| Crystal | Case | Functional | Remark | Result |
|---|---|---|---|---|
| wurtzite GaN with 20.8% B on the cation sublattice | stress-free, one quasi-random Ga38B10N48 cell, single domain | r2SCAN+rVV10 | not checked against measurements | elastic constant C11 420 GPa; elastic constant C12 145 GPa; elastic constant C13 100 GPa; elastic constant C33 416 GPa; elastic constant C44 109 GPa |
| Ca and Si co-doped wurtzite GaN (8.33% and 8.33% of cation sites, respectively) | (0001) film at -2% biaxial strain, one quasi-random Ga40Ca4Si4N48 cell, single domain | PBEsol | not checked against measurements | elastic constant C11 331 GPa; elastic constant C12 144 GPa; elastic constant C13 107 GPa; elastic constant C33 362 GPa; elastic constant C44 72 GPa |
| Ga and La co-doped wurtzite AlN (12.5% and 12.5% of cation sites, respectively) | stress-free, one quasi-random Al36Ga6La6N48 cell, single domain | HSE06 | not checked against measurements | elastic constant C11 303 GPa; elastic constant C12 129 GPa; elastic constant C13 107 GPa; elastic constant C33 308 GPa; elastic constant C44 85 GPa |
| polar orthorhombic (Pca21) Hf0.5Zr0.5O2 with Gd on 6.25% of the cation sites, Ce on 3.12% of the cation sites and compensating vacancies on 1.56% of the O sites | stress-free, one quasi-random Zr15Hf14Gd2CeO63 cell, single domain, axis 1 the long one and 3 along the polarization as counted from fluorite | r²SCAN | not checked against measurements | elastic constant C11 344 GPa; elastic constant C22 378 GPa; elastic constant C33 377 GPa; elastic constant C23 126 GPa; elastic constant C13 110 GPa; elastic constant C12 136 GPa |
| wurtzite AlN with Nd on 4.17% of the cation sites | stress-free, one quasi-random Al46Nd2N48 cell, single domain | PBEsol | not checked against measurements | elastic constant C11 348 GPa; elastic constant C12 134 GPa; elastic constant C13 109 GPa; elastic constant C33 331 GPa; elastic constant C44 100 GPa |
| Ga- and F-doped o-ZrO2 (Pca2₁), Ga on 6.25% of cation sites and F on 3.12% of anion sites | stress-free, one quasi-random Zr30Ga2O62F2 cell, single domain, axis 1 the long one and 3 along the polarization as counted from fluorite | r2SCAN+rVV10 | not checked against measurements | elastic constant C11 328 GPa; elastic constant C22 371 GPa; elastic constant C33 380 GPa; elastic constant C23 126 GPa; elastic constant C13 99 GPa; elastic constant C12 121 GPa |
| Li and Al co-doped wurtzite ZnO (16.7% and 16.7% of cation sites, respectively) | stress-free, one quasi-random Zn32Li8Al8O48 cell, single domain | r2SCAN+rVV10 | not checked against measurements | elastic constant C11 184 GPa; elastic constant C12 101 GPa; elastic constant C13 89 GPa; elastic constant C33 181 GPa; elastic constant C44 41 GPa |
| Sr and Ti co-doped wurtzite AlN (4.17% and 4.17% of cation sites, respectively) | stress-free, one quasi-random Al44Sr2Ti2N48 cell, single domain | LDA | not checked against measurements | elastic constant C11 352 GPa; elastic constant C12 143 GPa; elastic constant C13 118 GPa; elastic constant C33 321 GPa; elastic constant C44 103 GPa |
| aluminum-doped ZrO2 in the polar Pca2_1 phase, Al on 6.25% of cation sites with compensating V_O on 1.56% of O sites | (001) film at 0% biaxial strain, one quasi-random Zr30Al2O63 cell, single domain, axis 1 the long one and 3 along the polarization as counted from fluorite | LDA | not checked against measurements | elastic constant C11 348 GPa; elastic constant C22 390 GPa; elastic constant C33 394 GPa; elastic constant C23 137 GPa; elastic constant C13 117 GPa; elastic constant C12 143 GPa |
| polar orthorhombic (Pca21) ZrO2 with Si on 6.25% of the cation sites | (111) film at 0% biaxial strain, one quasi-random Zr30Si2O64 cell, single domain, axis 1 the long one and 3 along the polarization as counted from fluorite | LDA | not checked against measurements | elastic constant C11 341 GPa; elastic constant C22 374 GPa; elastic constant C33 381 GPa; elastic constant C23 135 GPa; elastic constant C13 123 GPa; elastic constant C12 136 GPa |
| polar orthorhombic (Pca21) HfO2 with La on 6.25% of the cation sites and Nb on 6.25% of the cation sites | (001) film at -2% biaxial strain, one quasi-random Hf28La2Nb2O64 cell, single domain, axis 1 the long one and 3 along the polarization as counted from fluorite | PBEsol | not checked against measurements | elastic constant C11 423 GPa; elastic constant C22 395 GPa; elastic constant C33 400 GPa; elastic constant C23 153 GPa; elastic constant C13 143 GPa; elastic constant C12 190 GPa |
| polar orthorhombic Hf0.75Zr0.25O2 (space group Pca2₁) | stress-free, one quasi-random Hf24Zr8O64 cell, single domain, axis 1 the long one and 3 along the polarization as counted from fluorite | LDA | not checked against measurements | elastic constant C11 426 GPa; elastic constant C22 413 GPa; elastic constant C33 396 GPa; elastic constant C23 139 GPa; elastic constant C13 134 GPa; elastic constant C12 172 GPa |
| Ca and Si co-doped wurtzite GaN (4.17% and 4.17% of cation sites, respectively) | stress-free, one quasi-random Ga44Ca2Si2N48 cell, single domain | HSE06 | not checked against measurements | elastic constant C11 347 GPa; elastic constant C12 130 GPa; elastic constant C13 101 GPa; elastic constant C33 375 GPa; elastic constant C44 95 GPa |
| polar orthorhombic Hf0.5Zr0.5O2 (space group Pca2₁) | (001) film at +2% biaxial strain, one quasi-random Hf16Zr16O64 cell, single domain, axis 1 the long one and 3 along the polarization as counted from fluorite | PBEsol | not checked against measurements | elastic constant C11 265 GPa; elastic constant C22 362 GPa; elastic constant C33 343 GPa; elastic constant C23 109 GPa; elastic constant C13 76 GPa; elastic constant C12 84 GPa |
| polar o-phase ZrO2 with Ce on 12.5% of cation sites, the dopants occupying neighbouring cation planes one after another, perpendicular to the Pca2_1 c axis | stress-free, Zr28Ce4O64 cell, single domain, axis 1 the long one and 3 along the polarization as counted from fluorite | r²SCAN | not checked against measurements | elastic constant C11 323 GPa; elastic constant C22 378 GPa; elastic constant C33 374 GPa; elastic constant C23 131 GPa; elastic constant C13 103 GPa; elastic constant C12 132 GPa |
| Be and Si co-doped wurtzite AlN (16.7% and 16.7% of cation sites, respectively) | stress-free, one quasi-random Al32Be8Si8N48 cell, single domain | r2SCAN+rVV10 | not checked against measurements | elastic constant C11 402 GPa; elastic constant C12 127 GPa; elastic constant C13 104 GPa; elastic constant C33 390 GPa; elastic constant C44 126 GPa |